First-principles data

Crystal & Symmetry & Case & Functional & Result \\
\hline
cubic SrTiO3 (strontium titanium oxide) & Pm-3m & at 20 GPa & rigid-ion Morse (force field) & lowest optical phonon at the zone centre (negative if imaginary) 207.4 cm⁻¹ \\
monoclinic GeSiO4 & C2 & at 4 GPa & PBEsol & volume 14 Å³ per atom \\
rhombohedral LuAl3O6 & R3 & on the lattice of GaAl3O6 & MACE-MPA-0 (machine-learned potential) & lowest optical phonon at the zone centre (negative if imaginary) 164.9 cm⁻¹ \\
Sb3BiSe2Te4 & - & sheet & PBE & ionization potential 5.1 eV \\
Al3As2P & P3m1 & - & PBEsol & density 3.282 g/cm³; mean distance to the nearest neighbour 2.413 Å; lattice constant a 3.967 Å; lattice constant c 9.719 Å; mean distance from the Al site to its 4 nearest neighbours 2.430 Å \\
rhombohedral GeAl2SnO6 & R3 & - & BLYP & hole mass (harmonic mean over directions) 1.913 m_e \\
hexagonal W4MoN5 & P-6m2 & -0.8% biaxial strain in the (0001) plane & PBEsol & mean in-plane stress, positive in tension -5.720 GPa \\
monoclinic Fe4CoNi & Pm & +2.25% shear strain between [100] and [010] & vdW-DF-C09 & density of states within about 0.2 eV of the Fermi level 0.930 states/eV per atom; spin polarisation near the Fermi level -36.67 %; largest spin moment on one atom 2.514 μB \\